First-principles data

TiSi2 (titanium disilicide) (Cmcm, No. 63), random distribution of silicon vacancies, c = 3.0/100 per lattice site, or 5% relative to Si sites only / PBEsol / typical nearest-neighbor distance d(Ti–Ti): 3.22 Å / typical nearest-neighbor distance from Ti to Si: 2.55 Å / typical nearest-neighbor distance d(Si–Si): 2.44 Å
B-doped wurtzite Al0.67Sc0.33N with B on 8.33% of cation sites, film orientation (0001), +2% biaxial strain, single quasi-random Al28Sc16B4N48 supercell, mono-domain / r²SCAN+rVV10 (remark: not checked against measurements) / elastic constant C11: 287 GPa / elastic constant C12: 138 GPa / elastic constant C13: 123 GPa / elastic constant C33: 164 GPa / elastic constant C44: 113 GPa
methylated amorphous SiO2 with 2.8 × 10¹⁴ Si-CH3/cm² and 1.4 × 10¹⁴ OH/cm² (SiOCH model), reaction [C5H8O2]H* + RuO4 → [C5H8O2]ORuO2(OH)* at a full inhibitor layer of pivalic acid (bound by tBuCOOH + OH* → C5H9O2* + H2O; 0.7 per nm²), 10 Pa gas pressure, 1.45 nm² cell / transition-state theory on HSE06-D3(BJ)//r²SCAN+rVV10 (remark: not checked against measurements; one patch of a glass that a learned potential made; the slab may have a lower form; with estimated vibrations) / lg(r_net / s⁻¹) per site, competing pathways excluded, T = 150 °C: -5.6 / lg(r_net / s⁻¹) per site, competing pathways excluded, T = 250 °C: -4.5 / lg(r_net / s⁻¹) per site, competing pathways excluded, T = 350 °C: -3.7
AlH2(N(CH3)3) adsorption on Al/Rh-terminated RhAl(110) / RPBE//rev-vdW-DF2 (remark: the same calculation in rev-vdW-DF2 missed its lab check) / ΔE_form (ref. Al(s), CH4(g), NH3(g), H2(g)): 1.48 eV
bare Cu(111), reaction RuO4 → RuO4* (between the inhibitors) at a full inhibitor layer of butylphosphonic acid (bound by BuPO3H2 → PC4H10O3* + ½ H2; 5.4 per nm²), less one molecule per cell,, 1.48 nm² cell, gas at 10 Pa / transition-state theory on r²SCAN+rVV10 (remark: not checked against measurements; from a constrained structure, not a true saddle; the adsorbed precursor is ionized, so this holds only at about one per cell; the inhibitors move aside, over an unknown barrier; the reference layer relaxed to a lower form; the top may be a constrained point on the way into the layer; with estimated vibrations) / lg(r_net / s⁻¹) per site, competing pathways excluded, T = 150 °C: 3.7 / lg(r_net / s⁻¹) per site, competing pathways excluded, T = 250 °C: 3.2 / lg(r_net / s⁻¹) per site, competing pathways excluded, T = 350 °C: 2.8
InGaZnO4 in the R3m structure with 11.1% Sb occupancy of the Ga positions (dopant density 1.4×10²¹ cm⁻³), crystalline, Ga and Zn in distinct layers, ordered neutral dopants, lattice constants fixed at pristine r2SCAN values, SOC neglected / TASK on r²SCAN geometries (remark: not checked against measurements; one dopant per cell can't show mixed charge states) / ratio of free-carrier concentration in the host bands to dopant concentration: 0.00
non-crystalline AlN, one Ar atom, bottleneck site of one supercell, within a ring formed by 5 Al and 5 N atoms, centred 1.34 Å from the closest atom of the undistorted network, shortest contact Ar···Al = 2.21 Å / PBE0-D3(BJ) on r²SCAN+rVV10 geometries (remark: not checked against measurements; a learned potential made the glass; bonds of the glass change; a lower path may be missing) / permeation barrier (highest point on the lowest-barrier path through the glass, relative to the free gas): 7.03 eV / energy barrier for diffusion along the easiest path through the glass (highest point minus lowest-energy site): 5.02 eV
gaseous BiOCl, name: chlorooxobismuth / binary-encounter-Bethe (BEB) theory on Hartree-Fock orbitals with an ωB97M-V threshold (remark: not checked against measurements) / kiz (Maxwellian, Te = 2 eV): 2.3e-16 m³/s / kiz (Maxwellian, Te = 3 eV): 1.9e-15 m³/s / kiz (Maxwellian, Te = 5 eV): 1.3e-14 m³/s / kiz (Maxwellian, Te = 10 eV): 6.5e-14 m³/s
solid Ta(NtBu)(NMe2)3, R-3 molecular crystal, 2 f.u. per primitive unit cell, hypothetical packing using the Nb analogue as template, disorder reduced to one ordered configuration / r²SCAN+rVV10//rev-vdW-DF2 (remark: the same calculation in rev-vdW-DF2 missed its lab check on differences between like compounds) / magnitude of the static lattice energy (vibrations neglected): 106.6 kJ/mol / latent heat of sublimation at 298 K: 101.9 kJ/mol
gas-phase reaction MoBr4 + H2 → MoHBr3 + HBr / ωB97M(2)//PBE0-D3(BJ) (remark: not checked against measurements) / molar enthalpy of reaction, Δ_rH_m, at 298 K: 115.9 kJ/mol
hydroxylated bixbyite In2O3(111) slab carrying 3.4 bridge-bonded OH per nm², band of the symmetric Hf-Cl stretch of Cl bonded to Hf (one mode per cell) at the reacting site after the step O-H* + HfCl4 → O-HfCl3* + HCl, A_cell = 1.8 nm² / r²SCAN+rVV10 (remark: the product may have lower forms; less sure, as it couples to atoms that were held) / share of the assigned vibration in the band: 55 %
a shorted capacitor of polar (Pca21) Hf0.5Zr0.5O2 (001) between Mo(110) electrodes, 8 cation planes thick, ordered alloy, bcc Mo strained to fit the film, abrupt single-domain model, polarization counted from cubic fluorite, with 1 O removed for each outermost cation at its top interface, polarized toward the top interface, at the interface that the polarization points away from / r²SCAN+rVV10 (remark: not checked against measurements) / surface density of contacts between the film's Hf and the electrode's Mo: 13.9 per nm² / shortest distance from a film hafnium atom to an electrode molybdenum atom: 2.92 Å / mean contact distance between the film's hafnium and the electrode's molybdenum atoms: 3.43 Å